1. In$_3$Gd$_2$Yb in P$\bar{3}$m1: DFT-HSE06 (remark: doubtful: it includes the strain energy of another functional's geometry) YbIn–GdIn mixing energy (Pm$\bar{3}$m endmembers as reference) 3.855 meV per atom